{"compound": "lead chloride iodide (PbICl)", "space_group": "P-62m", "method": "r2SCAN, of the electrons alone, at long wavelengths", "birefringence δ": 0.082, "refractive index (RI)": 2.642}
{"compound": "CsCuCd2Te3", "space_group": "Ama2", "method": "r2SCAN, of the electrons alone, at long wavelengths", "birefringence δ": 0.050, "refractive index (RI)": 2.794}
{"compound": "CsNaHfF6 (cesium sodium hafnium fluoride)", "space_group": "Pnma", "method": "r2SCAN, of the electrons alone, at long wavelengths", "birefringence δ": 0.016, "refractive index (RI)": 1.443}
{"compound": "LiBi2SbO6", "space_group": "R3", "method": "HSE06, of the electrons alone, at long wavelengths", "birefringence δ": 0.035, "refractive index (RI)": 2.130}
{"compound": "K4GeSe4", "space_group": "P-43n", "method": "r2SCAN, of the electrons alone, at long wavelengths", "birefringence δ": 0.000, "refractive index (RI)": 1.916}
{"compound": "NaLiF2", "space_group": "R3m", "method": "r2SCAN, of the electrons alone, at long wavelengths", "birefringence δ": 0.001, "refractive index (RI)": 1.345}
{"compound": "stibioclaudetite (SbAsO3)", "method": "HSE06+D3, of the electrons alone, at long wavelengths", "birefringence δ": 0.197, "refractive index (RI)": 2.028}
{"compound": "NaInTe2 (sodium indium telluride)", "space_group": "I4/mcm", "method": "r2SCAN, of the electrons alone, at long wavelengths", "birefringence δ": 0.489, "refractive index (RI)": 2.862}
{"compound": "bismuth tellurochloride (BiTeCl)", "space_group": "Pnma", "method": "r2SCAN, of the electrons alone, at long wavelengths", "birefringence δ": 1.132, "refractive index (RI)": 3.192}
{"compound": "Cs3LaI4Br2", "space_group": "P2_1/c", "method": "r2SCAN, of the electrons alone", "birefringence δ": 0.022, "refractive index (RI)": 1.723}
{"compound": "KSn2SbTe4", "space_group": "R-3m", "method": "r2SCAN, of the electrons alone", "birefringence δ": 2.192, "refractive index (RI)": 4.751}
{"compound": "CsYZnSe3 (cesium yttrium zinc selenide)", "space_group": "Cmcm", "method": "r2SCAN, of the electrons alone, at long wavelengths", "birefringence δ": 0.304, "refractive index (RI)": 2.244}